Computed values

TlInS2-II was studied in r2SCAN+rVV10, where its crystal density equals 6.69 g/cm3, its E_compound − E_competing phases equals -27 meV atom⁻¹ and its E_coh per atom equals 3.50 eV/atom.